Simulation summary

At the MACE-MPA-0 (machine-learned potential) level, MnCoAl₄ in P4/mmm, tetragonal shows a highest zone-centre vibration of the computed cell of 419.6 cm⁻¹.

At the PBEsol level, Fr₂Na₃I₂Cl₃ in Cm, monoclinic shows a highest zone-centre vibration of the computed cell of 213.6 cm⁻¹ and an energy of mixing from Fr2Na3I5 and Fr2Na3Cl5 in the C2/m structure of 15.18 meV/atom.

According to PBEsol, Rb₂LuGaBr₅Cl in P1, triclinic has a highest zone-centre vibration of the computed cell of 234.5 cm⁻¹.

According to PBEsol, ordered CsBa₀.₂₅Sr₀.₇₅As₀.₅Sb₀.₅ in Fmm2, orthorhombic has a highest zone-centre vibration of the computed cell of 148.8 cm⁻¹ and an energy of mixing from Cs2Sr2AsSb and Cs2Ba2AsSb in the P4mm structure of 3.201 meV/atom.

At the r²SCAN+D3(BJ)-ATM level, titanium dioxide (TiO₂) in Pa3̄, cubic (on the lattice of GeO2) shows a highest zone-centre vibration of the computed cell of 794.5 cm⁻¹.

At the r2SCAN level, InFeF₆ in P1̄, triclinic (-1.5% uniaxial strain along [11-20], other dimensions held) shows a highest zone-centre vibration of the computed cell of 610.7 cm⁻¹ and a largest spin moment on one atom of 4.188 μB.

At the r2SCAN level, LaLuV₂O₈ in I4̄m2, tetragonal shows a highest zone-centre vibration of the computed cell of 915.1 cm⁻¹ and an energy of mixing from LaVO4 and LuVO4 in the I41/amd structure of 28.14 meV/atom.

At the HSE06+D3 level, ZnAt₂ in P3̄m1, trigonal shows a highest zone-centre vibration of the computed cell of 147.5 cm⁻¹.

According to PET-OMAD-S (machine-learned potential), SrMgCdInSn in C2, monoclinic has a highest zone-centre vibration of the computed cell of 215.0 cm⁻¹ and an energy of mixing from SrMg2InSn and SrCd2InSn in the I4mm structure of -12.22 meV/atom.

According to PBEsol, Mg₂BiN₃ in Cmc2₁, orthorhombic has a highest zone-centre vibration of the computed cell of 620.4 cm⁻¹.

At the PET-MAD-S 1.6 (machine-learned potential) level, ordered Zr₀.₅Ti₀.₅Ge₀.₅Si₁.₅ in C2, monoclinic shows a highest zone-centre vibration of the computed cell of 385.2 cm⁻¹.

According to PET-OMat-S (machine-learned potential), rock-salt VN in Fm-3m has a highest zone-centre vibration of the computed cell of 536.3 cm⁻¹.

At the HSE06 level, Sc2SnGeO7 in Cm shows a highest zone-centre vibration of the computed cell of 988.0 cm⁻¹.

At the HSE06 level, ordered K₀.₅Rb₁.₅LiBi in Pm, monoclinic shows a highest zone-centre vibration of the computed cell of 413.7 cm⁻¹ and an energy of mixing from Rb2LiBi and K2LiBi in the Cmcm structure of 2.222 meV/atom.

According to PET-MAD-S 1.6 (machine-learned potential), orthorhombic ZnSnN2 in Pna21 has a highest zone-centre vibration of the computed cell of 662.1 cm⁻¹.

According to PBEsol, indium vanadate-V has a highest zone-centre vibration of the computed cell of 804.8 cm⁻¹.